First-principles data

WS3 (P4/nmm) by PBEsol → frequency of the lowest Γ-point optical mode (negative values denote imaginary frequencies) -89.91 cm^-1
Hg3Se2Te (P3m1, no. 156) by PET-OMat-S (machine-learned potential) → frequency of the lowest Γ-point optical mode (negative values denote imaginary frequencies) 18.71 cm^-1
YSc2Ga2N5 (R-3m, no. 166) by MACE-MPA-0 (machine-learned potential) → frequency of the lowest Γ-point optical mode (negative values denote imaginary frequencies) 71.28 cm^-1
Sb2STe2 (R3m, no. 160), at 1.5 GPa by PET-OMat-S+D3(BJ) (machine-learned potential) → frequency of the lowest Γ-point optical mode (negative values denote imaginary frequencies) 61.67 cm^-1
MoSe2, two-dimensional (2D) nanosheet, -2% biaxial strain in its plane by PBEsol → frequency of the lowest Γ-point optical mode (negative values denote imaginary frequencies) 169.8 cm^-1
MnTe (P6_3/mmc, no. 194) by vdW-DF-C09 (remark: not the ground state) → frequency of the lowest Γ-point optical mode (negative values denote imaginary frequencies) 130.6 cm^-1
h-ScN (P6_3/mmc, no. 194) by PBE → frequency of the lowest Γ-point optical mode (negative values denote imaginary frequencies) 226.4 cm^-1
Y2ScAlN4 (P4mm, no. 99) by PBEsol → frequency of the lowest Γ-point optical mode (negative values denote imaginary frequencies) -255.4 cm^-1
In2SbCl (Pmn2_1, no. 31) by PBEsol → frequency of the lowest Γ-point optical mode (negative values denote imaginary frequencies) 11.36 cm^-1
SrZnH2F2 (Cmmm, no. 65) by PBEsol → frequency of the lowest Γ-point optical mode (negative values denote imaginary frequencies) -1030 cm^-1
AlBNSb (P-6m2, no. 187) by PBE+D3(BJ) → frequency of the lowest Γ-point optical mode (negative values denote imaginary frequencies) -236.8 cm^-1
KScTi2O6 (Amm2, no. 38) by SevenNet-0 (machine-learned potential) → frequency of the lowest Γ-point optical mode (negative values denote imaginary frequencies) -94.88 cm^-1
ordered In0.5Ga0.5N (P3m1, no. 156), +2.4% uniaxial strain along [0001], other dimensions held by GFN1-xTB (tight binding) → frequency of the lowest Γ-point optical mode (negative values denote imaginary frequencies) 80.78 cm^-1
MoSSe, two-dimensional (2D) nanosheet, on the lattice of GeSSe by PBE → frequency of the lowest Γ-point optical mode (negative values denote imaginary frequencies) 80.33 cm^-1
HfNb3 (P4/mmm) by AM05 → frequency of the lowest Γ-point optical mode (negative values denote imaginary frequencies) 91.21 cm^-1
LiAuSe (P63/mmc), on the lattice of LiAuTe by BLYP (remark: doubtful: it relaxed to a cell whose proportions differ from the given one's by over 8%) → frequency of the lowest Γ-point optical mode (negative values denote imaginary frequencies) -159.7 cm^-1